Simulation summary

Task: estimate the hybrid DFT (HSE06) result for a Sn dopant on an Al site (SnAl) in AuAl [P-6m2] (1 of 12 replaced).
Answer: density of states within about 0.4 eV of the Fermi level 0.236 states/eV per atom

Q: What does DFT (r2SCAN) give for a neutral W vacancy defect (VW) in WMo5C3 [Cm] (36-atom host supercell)?
A: The mean outward shift of the defect site's first shell of neighbours is -0.042 Å and the largest shift of a host atom is 0.080 Å.